According to r2SCAN, a Si dangling bond (backed by two C and one O) with added H near the interface of SiO2 on 3C-SiC(001) (0.8 Å into the 3C-SiC from interface 1) (remark: one site in one model; shallow levels aren't counted; a lower structure may be missing) has a stable charge across the gap of 3C-SiC of 0.00 e.